Calculated properties

Within r2SCAN+rVV10, Os3H2C8O8S2 (C2/c) is found to have a field gradient Vzz (H) of 0.75 ×10²¹ V/m², a field gradient's asymmetry (H) of 0.77, a quadrupole coupling size (H) of 0.052 MHz, a highest NQR line (H) of 0.049 MHz, a field gradient Vzz (S) of -5.47 ×10²¹ V/m² and a field gradient's asymmetry (S) of 0.63.